Computed values

| crystal | symmetry | case | theory | remark | average outward relaxation of the first-neighbor shell around the defect [Å] | largest host-atom relaxation distance [Å] |
|---|---|---|---|---|---|---|
| MgY2N | P63/mmc | neutral Y-on-Mg antisite, 32-atom cell | r²SCAN | - | 0.007 | 0.043 |
| Ba2AuSi | R3m, No. 160 | neutral antisite silicon on the gold sublattice, 28 atoms per supercell | r²SCAN | - | -0.089 | 0.096 |
| MgPb2SnSe4 | P-1, No. 2 | neutral missing selenium atom (next to 1 Mg, 3 Pb and 2 Sn), 32 atoms per supercell | HSE | - | -0.089 | 0.366 |
| Ru5Pt3 | Cmm2 | neutral Ru vacancy (next to 4 Pt and 8 Ru), 32-atom cell | r²SCAN | - | -0.004 | 0.073 |
| BaAu2AgGa | I-4m2, No. 119 | neutral missing gallium atom, 25 atoms per supercell | r²SCAN | - | 0.314 | 0.343 |
| RaGa2SiSe6 | P1 | neutral Se vacancy (site 5 of 6), 30-atom cell | HSE | - | -0.410 | 0.608 |
| BSeS | P-1 | neutral Se vacancy, 36-atom cell | r²SCAN+D3(BJ) | - | -0.342 | 1.167 |
| In5Ga2AsSb6 | P1, No. 1 | neutral missing antimony atom (site 1 of 6), 28 atoms per supercell | r²SCAN | - | -0.665 | 2.893 |
| TiSn2PtSe8 | P3m1, No. 156 | neutral missing tin atom (site 2 of 2), 36 atoms per supercell | r²SCAN+rVV10 | - | -0.086 | 0.298 |
| Fe2ZnAl | P4/mmm, No. 123 | neutral antisite zinc on the iron sublattice, 32 atoms per supercell | r²SCAN | - | 0.023 | 0.040 |
| InAl5P6 | C222 | neutral P vacancy (next to 3 Al and 1 In), 24-atom cell | r²SCAN | - | -0.137 | 0.733 |
| potassium iodate | R3, No. 146 | neutral missing oxygen atom (site 3 of 4), 40 atoms per supercell | r²SCAN | - | -0.165 | 0.421 |
| TiPt9Pd2 | P4/mmm, No. 123 | neutral missing palladium atom, 24 atoms per supercell | r²SCAN | - | -0.043 | 0.076 |
| NbTi2Si3C6 | P3m1 | neutral Nb vacancy, 48-atom cell | r²SCAN | - | 0.053 | 0.133 |
| La2MnAu3Ge4 | P-4m2, No. 115 | neutral antisite gold on the germanium sublattice (site 2 of 3), 30 atoms per supercell | r²SCAN | - | 0.162 | 0.169 |
| TiFe2Ga | Fm-3m, No. 225 | neutral missing gallium atom, 32 atoms per supercell | r²SCAN | doubtful | -0.292 | 0.292 |
| ordered In0.75Al0.25As | R-3m, No. 166 | neutral antisite aluminum on the arsenic sublattice (next to 6 In), 32 atoms per supercell | r²SCAN | - | 0.113 | 0.133 |
| Sc2SnAs | R-3m, No. 166 | neutral antisite scandium on the tin sublattice, 28 atoms per supercell | r²SCAN | - | 0.112 | 0.301 |
| RuNi3Si4 | R3, No. 146 | neutral antisite nickel on the silicon sublattice (next to 5 Ni, 2 Ru and 6 Si), 32 atoms per supercell | r²SCAN | - | -0.010 | 0.268 |
| SrCuSi3 | I4mm, No. 107 | neutral missing silicon atom (4-fold site), 25 atoms per supercell | r²SCAN | - | 0.087 | 0.156 |
| CoNiCu | P4mm, No. 99 | neutral missing cobalt atom (next to 4 Co and 8 Cu), 54 atoms per supercell | r²SCAN | - | -0.016 | 0.037 |
| In5Al2As4Sb3 | Cm, No. 8 | neutral antisite arsenic on the antimony sublattice (next to 4 In), 28 atoms per supercell | r²SCAN | - | -0.132 | 0.153 |
| Hf5CN4 | I4/mmm | neutral Hf vacancy (next to 1 C and 5 N), 50-atom cell | r²SCAN | - | 0.110 | 0.125 |
| CsNaHgTe2 | C2/m, No. 12 | neutral missing sodium atom, 30 atoms per supercell | r²SCAN | - | -0.025 | 0.268 |
| Sr3Pd4Bi2Sb2 | P-3m1, No. 164 | neutral missing palladium atom (8-fold site), 44 atoms per supercell | GGA-PBEsol | - | 0.000 | 0.704 |
| Hf2TaGe2 | P4/mbm, No. 127 | neutral missing germanium atom, 30 atoms per supercell | r²SCAN | - | -0.037 | 0.107 |
| TiFe3C | Pm-3m | neutral C vacancy, 35-atom cell | r²SCAN | - | -0.068 | 0.097 |
| Zr2PdGe2 | P4/mbm, No. 127 | neutral antisite germanium on the palladium sublattice, 30 atoms per supercell | r²SCAN | - | 0.107 | 0.110 |
| PtNi3Al4 | I4/mmm, No. 139 | neutral missing platinum atom, 32 atoms per supercell | r²SCAN | - | -0.135 | 0.137 |
| ordered Ta0.5Nb0.5N | P-3m1, No. 164 | neutral missing tantalum atom, 36 atoms per supercell | r²SCAN | - | 0.088 | 0.170 |
| Ti2VCN2 | I4mm, No. 107 | neutral missing vanadium atom, 30 atoms per supercell | r²SCAN | - | 0.062 | 0.213 |
| InNiSb | F-43m, No. 216 | neutral missing antimony atom, 24 atoms per supercell | r²SCAN | - | 0.132 | 0.236 |